First-principles data

orthorhombic ordered InGaSn$_{0.5}$Ge$_{0.5}$Te$_3$ (Amm2) by HSE06 → volume 29 Å3/atom
hexagonal intermetallic Fe$_{11}$Co (P$\bar{6}$m2) by mBEEF (remark: doubtful: a missing or small moment may come from starting with too little spin, or none) → ΔH$_f$ 0.5 eV per atom
trigonal NiSiP$_2$(11$\bar{2}$0) surface (P3m1), t$_{film}$ = 5.2 Å by HSE06 → ionization energy 5.2 eV
HfRhAs (P-62m), (10-10) surface, 17.2 Å film by HSE06 → density of states within about 0.2 eV of the Fermi energy 0.308 states/eV per atom
ZrFe4Si2 (P42/mnm), (001) surface, 3.7 Å film by PBEsol+SOC → WF 4.7 eV
tetragonal silver gallium sulfide by SevenNet-l3i5+D3(BJ) (machine-learned potential) → arithmetic mean of the Voigt and Reuss shear moduli 14.12 GPa, modulus of elasticity (Hill average) 39.60 GPa, elastic stiffness c11 87.46 GPa, elastic stiffness c12 64.41 GPa, elastic stiffness c13 59.74 GPa, elastic stiffness c33 71.92 GPa; vs observed: shear modulus = 19 GPa, Young's modulus = 52 GPa, C11 = 87.9 GPa (tetragonal, single crystal, 298 K), C12 = 58.4 GPa (chalcopyrite, Brillouin scattering), C13 = 59.2 GPa (tetragonal, single crystal, 298 K), C33 = 75.8 GPa (chalcopyrite, Brillouin scattering)
orthorhombic Mg$_2$InSbN$_4$ (Pmn2$_1$), Ge substituting for Sb (GeSb), substituted fraction x = 1/4 by PBEsol (remark: doubtful: the moment doesn't fit the electron count, so bands are partly filled on this k-mesh) → net spin magnetisation per cell 0.879 Bohr magnetons, largest on-site spin moment 0.127 Bohr magnetons
tetragonal hafnium molybdenum oxide (HfMoO$_4$) (I4$_1$/amd) by TASK → largest on-site spin moment 1.920 Bohr magnetons
In3PSb2 (P3m1), Se substituting for P (site 2 of 2), 1 in 6 by vdW-DF3-opt2 → substitution energy E$_{sub}$ -0.4 eV
tetragonal intermetallic IrRh$_3$(100) surface (I4/mmm), t$_{film}$ = 9.5 Å by PBEsol → WF 5.3 eV
orthorhombic yttrium silver selenide (Y$_2$AgSe) (Cmcm), (001) face, t$_{film}$ = 8.3 Å by HISS → computed band-gap energy 0.0 eV
LuAlH4F2 (I4/mmm) by WC (remark: doubtful: it includes the strain energy of another functional's geometry) → ΔH$_{mix}$ relative to LuAlF$_6$ (Fm$\bar{3}$m) and LuAlH$_6$ (Fm$\bar{3}$m) 6.173 meV atom⁻¹
hexagonal calcium platinum oxide (CaPtO$_3$) (P6$_3$22) by LDA → computed band-gap energy 1.9 eV
monoclinic hafnium platinum antimonide (Hf$_{10}$PtSb$_5$) (C2), neutral H in an interstitial position (H$_\text{i}$), periodic cell with 32 atoms by r2SCAN → density of states within about 0.4 eV of the Fermi energy 0.549 states/eV per atom
rhombohedral intermetallic Mg$_3$Y$_4$Bi(11$\bar{2}$0) surface (R$\bar{3}$m), t$_{film}$ = 13.3 Å by r²SCAN+SOC (remark: doubtful: it includes the strain energy of another functional's geometry) → surface energy per unit area 0.9 J/m^2
Cu2InMnSe4 (copper indium manganese selenide) (I-42m, #121) by r2SCAN → cell length a 5.733 Å, cell length c 11.39 Å
V5Pt4Ni (P4/mmm), (101) surface, 7.9 Å film by BEEF-vdW → density of states within about 0.2 eV of the Fermi energy 1.213 states/eV per atom
orthorhombic intermetallic TaRu(010) surface (Cmmm), t$_{film}$ = 10.1 Å by HSEsol → WF 3.9 eV
LiIO3 (P63), (10-10) surface, 18.7 Å film by SCAN (remark: doubtful: it includes the strain energy of another functional's geometry) → surface energy per unit area 0.5 J/m^2
orthorhombic scandium phosphide (Sc$_3$P$_2$) (Pnma), As substituting for P (AsP) (7-fold site), substituted fraction x = 1/16 by r²SCAN+D3(BJ)-ATM+SOC → density of states within about 0.4 eV of the Fermi energy 0.678 states/eV per atom
monoclinic BaAgSbSe$_3$(010) surface (P2$_1$/m), t$_{film}$ = 6.3 Å by HISS+SOC → ionization energy 5.0 eV
La3Co2Sn7 (P2/m), Zn substituting for Co, 1 in 4 by HSE06 → substitution energy E$_{sub}$ -0.2 eV
rhombohedral intermetallic Sr$_3$Ag$_2$ (R$\bar{3}$) by mBEEF → density of states within about 0.4 eV of the Fermi energy 0.717 states/eV per atom
rhombohedral Ga$_4$Al$_2$PAs$_5$ (R3), Se substituting for As (SeAs) (site 2 of 3), substituted fraction x = 1/20 by GAM (remark: doubtful: it includes the strain energy of another functional's geometry) → substitution energy E$_{sub}$ 0.4 eV